Computed values

Task: estimate the r²SCAN result for MoNbTiN3 (R3).
Answer: volume 10.1 Å³/atom

Task: estimate the r²SCAN result for Ti8P9 (P6_3/mmc).
Answer: volume 15.8 Å³/atom

Task: estimate the r²SCAN result for Ni5Pa (P6/mmm).
Answer: volume 13.1 Å³/atom

Task: estimate the r2SCAN0 result for ScMg15TlSi7O32 (Cm).
Answer: volume 9.6 Å³/atom

Task: estimate the HSE06 result for TaHf2O5N (P2_1/c).
Answer: volume 11.2 Å³/atom

Q: What does r2SCAN+rVV10 give for SnS2 (P-31c)?
A: The volume is 24.4 Å³/atom.

Task: estimate the r²SCAN result for VTl3O4 (P6_3).
Answer: volume 21.5 Å³/atom

Q: What does r2SCAN+rVV10 give for KHC2O (P-1)?
A: The volume is 12.2 Å³/atom.

Task: estimate the r²SCAN result for Zr7VNi8As8 (Pm) (no spin).
Answer: volume 15.0 Å³/atom

Task: estimate the r2SCAN+U result for Cs4VMo3S8O32 (P-3).
Answer: volume 15.8 Å³/atom

Task: estimate the r2SCANh result for Sn4HgMg3As8 (P-4).
Answer: volume 27.6 Å³/atom

Q: What does r²SCAN give for CdAl2GeAs4 (I-42m)?
A: The volume is 23.9 Å³/atom.

Task: estimate the r²SCAN result for Cu12K3RbSe8 (Pm).
Answer: volume 19.9 Å³/atom

Q: What does r²SCAN give for PtRu3 (P-6m2)?
A: The volume is 14.0 Å³/atom.

Q: What does r2SCAN+rVV10 give for MgInGaTe4 (I-4)?
A: The volume is 33.3 Å³/atom.

Q: What does HSE06 give for Sr2La2Mg2TaSbO12 (P21)?
A: The volume is 12.7 Å³/atom.